First-principles data

rev-vdW-DF2 predicts that rhombohedral scandium bromide (ScBr3) (R-3, No. 148) (remark: not checked against measurements; has imaginary modes) has a heat of formation at 298 K from solid scandium and Br2 gas at 1 bar, with harmonic phonons of -1.983 eV atom⁻¹. rev-vdW-DF2 gives monoclinic iridium phosphide (IrP2) (P21/c, No. 14) (remark: not checked against measurements) a heat of formation at 298 K from solid iridium and black phosphorus, with harmonic phonons of -0.734 eV atom⁻¹. optB88-vdW//rev-vdW-DF2 predicts that tetragonal Pt-Al compound Pt8Al21 (I41/a, No. 88) has a ΔH_f(298 K), harmonic approximation of -0.779 eV atom⁻¹. r²SCAN+rVV10//rev-vdW-DF2 gives fluorite-type CoSi2 a ΔH_f(298 K), harmonic approximation of -0.424 eV atom⁻¹. rev-vdW-DF2 gives orthorhombic zirconium phosphide (Zr2P) (Cmmm, No. 65) (remark: not checked against measurements) a heat of formation at 298 K from solid zirconium and black phosphorus, with harmonic phonons of -1.131 eV atom⁻¹. r²SCAN+rVV10//rev-vdW-DF2 predicts that triclinic MoOCl4 (P-1, No. 2) (remark: not checked against measurements; has imaginary modes) has a ΔH_f(298 K), harmonic, vs. Mo(s), O2(g, 1 bar) and Cl2(g, 1 bar) of -1.289 eV atom⁻¹. RPBE//rev-vdW-DF2 predicts that delta′-NbN (P63/mmc) (remark: not checked against measurements) has a heat of formation at 298 K from solid niobium and N2 gas at 1 bar, with harmonic phonons of -0.928 eV atom⁻¹. optB88-vdW//rev-vdW-DF2 gives orthorhombic Ru-Al compound RuAl6 (Cmcm, No. 63) (remark: has imaginary modes) a ΔH_f(298 K), harmonic approximation of -0.332 eV atom⁻¹. RPBE//rev-vdW-DF2 gives δ-Ni2Si a ΔH_f(298 K), harmonic approximation of -0.519 eV atom⁻¹. rev-vdW-DF2 predicts that orthorhombic PtF6 (Pnma) (remark: not checked against measurements; open d shells are described poorly without a U) has a heat of formation at 298 K from solid platinum and F2 gas at 1 bar, with harmonic phonons of -1.152 eV atom⁻¹. rev-vdW-DF2 predicts that Mo8P5 (Pm) (remark: not checked against measurements) has a heat of formation at 298 K from solid molybdenum and black phosphorus, with harmonic phonons of -0.499 eV atom⁻¹. optB88-vdW//rev-vdW-DF2 predicts that alpha-B2O3 (P3121) (remark: not checked against measurements; has imaginary modes) has a heat of formation at 298 K from α-rhombohedral boron and O2 gas at 1 bar, with harmonic phonons of -2.526 eV atom⁻¹. rev-vdW-DF2 gives RhSi (Pnma) a ΔH_f(298 K), harmonic approximation of -0.781 eV atom⁻¹. rev-vdW-DF2 gives rhombohedral scandium chloride (Sc7Cl12) (R-3, No. 148) (remark: not checked against measurements; has imaginary modes; its phonons are doubtful; open d shells are described poorly without a U) a heat of formation at 298 K from solid scandium and Cl2 gas at 1 bar, with harmonic phonons of -1.958 eV atom⁻¹. optB88-vdW//rev-vdW-DF2 predicts that B20 PtAl (P213, No. 198) has a ΔH_f(298 K), harmonic approximation of -1.051 eV atom⁻¹. optB88-vdW//rev-vdW-DF2 predicts that Magnéli phase Ti6O11 (remark: not checked against measurements; has imaginary modes; its phonons are doubtful; open d shells are described poorly without a U) has a heat of formation at 298 K from solid titanium and O2 gas at 1 bar, with harmonic phonons of -3.269 eV atom⁻¹.